DFT results

We ran PBEsol on Na2FeCdAs2 in P-4m2 (spins alternating (110) planes) and found that its density is 4.881 g/cm³ and its mean distance to the nearest neighbour is 2.766 Å.
We ran PBE on GeSiO4 in Cmmm (+1.5% uniaxial strain along [100], other dimensions held) (remark: without LO-TO splitting) and found that its highest zone-center phonon frequency is 832 cm-1.